Computed values

[PET-OMat-S (machine-learned potential)] HfTiB2 (P21/m), -0.5% biaxial strain in the (001) plane: E(ε) − E(0) = 0.795 meV per atom, mean in-plane normal stress in the tension-positive convention = -2.180 GPa